{"formula": "bare Mo(110) facet", "case": "reaction AlMe2(OiPr) → AlMe(OiPr)* + Me* (dissociative adsorption), 1.12 nm² slab cell", "xc": "r²SCAN+rVV10", "remark": "the saddle covers only a later part of the step", "zero-point correction to the activation barrier (from the start of the path) [eV]": -0.03, "zero-point correction to the transition-state energy (relative to the separated reactants) [eV]": -0.04}
{"formula": "clean Si(001)-2x1", "case": "reaction SiH3CH3(g) → SiH2CH3* + H* (dissociative adsorption) at the two atoms of one dimer (bare Si and bare Si), 2.36 nm² slab cell", "xc": "r²SCAN+rVV10", "zero-point correction to the activation barrier (from the adsorbed state) [eV]": -0.02, "zero-point correction to the transition-state energy (relative to the separated reactants) [eV]": 0.00, "zero-point correction to the adsorption energy before reaction [eV]": 0.03, "zero-point correction to the reaction energy (from the separated reactants to the product) [eV]": 0.04}
{"formula": "clean 2×1-reconstructed Si(001) with two top layers of Ge", "case": "reaction Si2H6(g) → SiH3* + SiH3* (dissociative adsorption; the two halves go to neighbouring atoms of two dimers in one row) at whichever two nearby dimer atoms give the lowest path (bare Ge and bare Ge), 2.36 nm² slab cell", "xc": "r²SCAN+rVV10", "zero-point correction to the activation barrier (from the adsorbed state) [eV]": -0.03, "zero-point correction to the transition-state energy (relative to the separated reactants) [eV]": -0.02, "zero-point correction to the adsorption energy before reaction [eV]": 0.01, "zero-point correction to the reaction energy (from the separated reactants to the product) [eV]": 0.04}
{"formula": "β-Si3N4(0001) with 6.0 NH2 and 6.0 NH per nm²", "case": "etch step (*N)2(*NH)SiH + HF(g) → (*N)2SiHF···*NH2 (HF adding across the Si-N back bond (to *NH)), 1.50 nm² cell", "xc": "r²SCAN+rVV10", "zero-point correction to the activation barrier (from the adsorbed state) [eV]": 0.06, "zero-point correction to the transition-state energy (relative to the separated reactants) [eV]": 0.11, "zero-point correction to the adsorption energy before reaction [eV]": 0.05, "zero-point correction to the reaction energy (from the separated reactants to the product) [eV]": 0.16}
{"formula": "amorphous SiO2 slab with an areal density of 4.1 OH per nm²", "case": "etch step (*O)3SiF + HF(g) → (*O)2SiF2 + *OH (HF breaking the Si-O back bond, with a neighbouring group of the surface as the proton's relay), site with one Si atom initially bonded to one F (1.59 Å) and three O (1.60, 1.63, 1.63 Å), 1.45 nm² surface cell", "xc": "r²SCAN+rVV10", "remark": "one patch of a glass that a learned potential made; one site of one small amorphous model; the reference surface relaxed to a lower form; the surface is metastable, as it has a lower form", "zero-point correction to the activation barrier (from the adsorbed state) [eV]": 0.01, "zero-point correction to the transition-state energy (relative to the separated reactants) [eV]": 0.11, "zero-point correction to the adsorption energy before reaction [eV]": 0.1, "zero-point correction to the reaction energy (from the separated reactants to the product) [eV]": 0.08}
{"formula": "otherwise H-covered 4H-SiC(0001) with bilayer steps", "case": "reaction B(CH3)3(g) → B(CH3)2* + CH3* (dissociative adsorption; B(CH3)2 goes to the C atom and CH3 to the Si atom) at an atom of a step's edge and a top atom bonded to it (bare C and bare Si), 2.62 nm² cell", "xc": "r²SCAN+rVV10", "zero-point correction to the activation barrier (from the adsorbed state) [eV]": -0.03, "zero-point correction to the transition-state energy (relative to the separated reactants) [eV]": -0.03, "zero-point correction to the adsorption energy before reaction [eV]": 0.00, "zero-point correction to the reaction energy (from the separated reactants to the product) [eV]": 0.02}
{"formula": "hydroxylated bixbyite In2O3(111), with 3.4 bridging OH per nm²", "case": "reaction O-GaMe2* + H2O → O-GaMe(OH)* + CH4 (co-reactant's ligand exchange; following O-H* + GaMe3 → O-GaMe2* + CH4; the grafted Ga is bonded to one O and one OH of the surface), 1.78 nm² cell", "xc": "r²SCAN+rVV10", "zero-point correction to the activation barrier (from the adsorbed state) [eV]": -0.05, "zero-point correction to the transition-state energy (relative to the separated reactants) [eV]": 0.07, "zero-point correction to the adsorption energy before reaction [eV]": 0.13, "zero-point correction to the reaction energy (from the separated reactants to the separated products) [eV]": -0.01}
{"formula": "H-covered GaN(000-1) surface", "case": "reaction Ga(CH3)3(g) + H* → Ga(CH3)2* + CH4(g) (exchange with a surface group; the molecule's C atom bonds to the surface group's H atom, and the rest of the molecule stays on the surface) at a surface N atom, three-quarters of the surface atoms H-terminated, A = 1.05 nm² per cell", "xc": "r²SCAN+rVV10", "zero-point correction to the activation barrier (from the adsorbed state) [eV]": -0.15, "zero-point correction to the transition-state energy (relative to the separated reactants) [eV]": -0.07, "zero-point correction to the adsorption energy before reaction [eV]": 0.08, "zero-point correction to the reaction energy (from the separated reactants to the separated products) [eV]": 0.00}
{"formula": "NiAl(110) with 4.3 Cl per nm² on its terrace", "case": "etch step *AlCl + *Cl → AlCl2(g) (the Al is an adatom, and takes Cl from the terrace), 0.92 nm² cell", "xc": "r²SCAN+rVV10", "zero-point correction to the activation barrier [eV]": -0.01}
{"formula": "clean (110) surface of InP", "case": "reaction H2O(g) → OH* + H* (dissociative adsorption; OH goes to the In atom and H to the P atom) at two top atoms that surface each other across a trough (bare In and bare P), periodic cell with a 1.47 nm² cross section", "xc": "r²SCAN+rVV10", "zero-point correction to the activation barrier (from the adsorbed state) [eV]": -0.17, "zero-point correction to the transition-state energy (relative to the separated reactants) [eV]": -0.08, "zero-point correction to the adsorption energy before reaction [eV]": 0.09, "zero-point correction to the reaction energy (from the separated reactants to the product) [eV]": -0.02}
{"formula": "fluorinated (-111) facet of m-ZrO2 carrying 18.0 F per square nanometre", "case": "ligand transfer F* + AlCl(CH3)2 → CH3* + AlFCl(CH3), which hands CH3 to a top Zr atom (originally bonded to 5 F and 3 O), lateral cell area of 1.33 nm²", "xc": "r²SCAN+rVV10", "remark": "the starting site has a lower form; the surface is metastable, as it has a lower form", "zero-point correction to the activation barrier (from the adsorbed state) [eV]": -0.01, "zero-point correction to the transition-state energy (relative to the separated reactants) [eV]": 0.05, "zero-point correction to the adsorption energy before reaction [eV]": 0.06, "zero-point correction to the reaction energy (from the separated reactants to the separated products) [eV]": 0.00}
{"formula": "otherwise clean Si(001)-2×1 in which one Ga atom sits in the nearest like top site that has no bond to the site", "case": "reaction H* + H* → H2(g) (recombinative desorption) at the two atoms of one dimer (Si-H and Si-H), 2.36 nm² slab cell", "xc": "r²SCAN+rVV10", "zero-point correction to the activation barrier [eV]": -0.10, "zero-point correction to the reaction energy (to the separated products) [eV]": -0.16}
{"formula": "AlN(10-10) with full NH2 coverage of the surface Al sites and full H coverage of the surface N sites (one per site)", "case": "reaction N-H* + AlMe2Cl → N-AlMeCl* + CH4 (first ligand exchange), 0.93 nm² slab cell", "xc": "r²SCAN+rVV10", "zero-point correction to the activation barrier (from the adsorbed state) [eV]": -0.10, "zero-point correction to the transition-state energy (relative to the separated reactants) [eV]": -0.02, "zero-point correction to the adsorption energy before reaction [eV]": 0.08, "zero-point correction to the reaction energy (from the separated reactants to the separated products) [eV]": 0.04}
{"formula": "otherwise clean Si0.25Ge0.75 (001) surface with its 2×1 reconstruction", "case": "reaction H* + H* → H2(g) (recombinative desorption) at neighbouring atoms of two dimers in one row (Si-H and Si-H), 2.51 nm² slab cell", "xc": "r²SCAN+rVV10", "remark": "one random arrangement of the alloy", "zero-point correction to the activation barrier [eV]": -0.11, "zero-point correction to the reaction energy (to the separated products) [eV]": -0.16}
{"formula": "clean Ge(001)-2×1", "case": "reaction PH3(g) → PH2* + H* (dissociative adsorption; PH2 goes to the Ge atom and H to the Sn atom) at neighbouring atoms of two dimers in one row (bare Ge and bare Sn), 2.56 nm² cell", "xc": "r²SCAN+rVV10", "zero-point correction to the activation barrier (from the adsorbed state) [eV]": -0.13, "zero-point correction to the transition-state energy (relative to the separated reactants) [eV]": -0.05, "zero-point correction to the adsorption energy before reaction [eV]": 0.08, "zero-point correction to the reaction energy (from the separated reactants to the product) [eV]": 0.01}
{"formula": "clean Si(001)-(2×1) with one P atom in the nearest equivalent top-layer site not bonded to the reaction site", "case": "reaction AsH3(g) → AsH2* + H* (dissociative adsorption) at the two atoms of one dimer (bare Si and bare Si), 2.36 nm² slab cell", "xc": "r²SCAN+rVV10", "remark": "the adsorbed state is at another site", "zero-point correction to the activation barrier (from the adsorbed state) [eV]": -0.08, "zero-point correction to the adsorption energy before reaction [eV]": 0.07}
{"formula": "hydroxylated MgO(111) with 13.1 bridging OH per nm²", "case": "reaction O-H* + MoO2Cl2 → O-MoO2Cl* + HCl (first ligand exchange), 0.91 nm² slab cell", "xc": "r²SCAN+rVV10", "zero-point correction to the activation barrier (from the adsorbed state) [eV]": -0.11, "zero-point correction to the transition-state energy (relative to the separated reactants) [eV]": -0.05, "zero-point correction to the adsorption energy before reaction [eV]": 0.05, "zero-point correction to the reaction energy (from the separated reactants to the separated products) [eV]": -0.10}
{"formula": "HfF4 surface with (100) orientation", "case": "ligand transfer F* + AlCl(CH3)2 → CH3* + AlFCl(CH3), which hands CH3 to a top Hf atom (originally bonded to 6 F), lateral cell area of 1.52 nm²", "xc": "r²SCAN+rVV10", "zero-point correction to the activation barrier (from the adsorbed state) [eV]": 0.02, "zero-point correction to the transition-state energy (relative to the separated reactants) [eV]": 0.09, "zero-point correction to the adsorption energy before reaction [eV]": 0.06, "zero-point correction to the reaction energy (from the separated reactants to the separated products) [eV]": -0.02}
{"formula": "hydroxylated anatase TiO2(001), with 4.7 terminal OH per nm²", "case": "etch step *Ti + *OH + HF(g) + H2O(g) → *Ti-F + H2O(g) + H2O(g) (HF turning OH into H2O, with H2O as the proton's relay), 1.28 nm² cell", "xc": "r²SCAN+rVV10", "zero-point correction to the activation barrier (from the adsorbed state) [eV]": -0.01, "zero-point correction to the transition-state energy (relative to the separated reactants) [eV]": 0.16, "zero-point correction to the co-adsorption energy of both molecules before reaction [eV]": 0.17}
{"formula": "hydrogen-passivated germanium (110) surface outside the reaction site", "case": "reaction BH3(g) → BH2* + H* (dissociative adsorption) at two bonded surface atoms (bare Ge and bare Ge), 1.36 nm² slab cell", "xc": "r²SCAN+rVV10", "zero-point correction to the activation barrier (from the start of the path) [eV]": -0.01, "zero-point correction to the transition-state energy (relative to the separated reactants) [eV]": 0.07, "zero-point correction to the adsorption energy before reaction [eV]": 0.10, "zero-point correction to the reaction energy (from the separated reactants to the product) [eV]": 0.06}
{"formula": "amorphous HfO2 with 6.7×10¹⁴ OH/cm²", "case": "reaction O-Hf(NMe2)3* + H2O → O-Hf(NMe2)2(OH)* + HNMe2 (co-reactant's ligand exchange; following O-H* + Hf(NMe2)4 → O-Hf(NMe2)3* + HNMe2; the grafted Hf is bonded to one O and one OH of the surface), 1.19 nm² slab cell", "xc": "r²SCAN+rVV10", "remark": "one patch of a glass that a learned potential made", "zero-point correction to the activation barrier (from the adsorbed state) [eV]": -0.11, "zero-point correction to the transition-state energy (relative to the separated reactants) [eV]": -0.01, "zero-point correction to the adsorption energy before reaction [eV]": 0.11, "zero-point correction to the reaction energy (from the separated reactants to the separated products) [eV]": 0.08}
{"formula": "otherwise clean Si(001)-2×1, with one Sb atom just under the site", "case": "reaction H* + H* → H2(g) (recombinative desorption) at neighbouring atoms of two dimers in one row (Si-H and Si-H), 2.36 nm² cell", "xc": "r²SCAN+rVV10", "zero-point correction to the activation barrier [eV]": -0.09, "zero-point correction to the reaction energy (to the separated products) [eV]": -0.16}
{"formula": "clean GaAs(001)-β2(2×4)", "case": "reaction PH3(g) → PH2* + H* (dissociative adsorption) at the two atoms of one dimer (bare As and bare As), the dimer is a top one, 2.55 nm² cell", "xc": "r²SCAN+rVV10", "zero-point correction to the activation barrier (from the adsorbed state) [eV]": -0.05, "zero-point correction to the transition-state energy (relative to the separated reactants) [eV]": 0.02, "zero-point correction to the adsorption energy before reaction [eV]": 0.07, "zero-point correction to the reaction energy (from the separated reactants to the product) [eV]": 0.05}
{"formula": "hydroxylated alpha-Al2O3 (0001) surface with 15.3 bridging OH groups per square nanometre", "case": "reaction O-H* + CoCp2 → O-Co(C5H5)* + CpH (first ligand exchange), 1.37 nm² slab cell", "xc": "r²SCAN+rVV10", "remark": "its electronic state is in doubt", "zero-point correction to the activation barrier (from the adsorbed state) [eV]": -0.16, "zero-point correction to the transition-state energy (relative to the separated reactants) [eV]": -0.14, "zero-point correction to the reaction energy (from the separated reactants to the separated products) [eV]": -0.07}